PBEsol predicts that orthorhombic SnPbZrTiO₆ (space group Imm2, orthorhombic) (remark: doubtful: the cell and its end members may not have kept one structure) has a ΔH_mix relative to Pb₂ZrTiO₆ (I4mm) and Sn₂ZrTiO₆ (I4mm) of -1.132 meV atom⁻¹.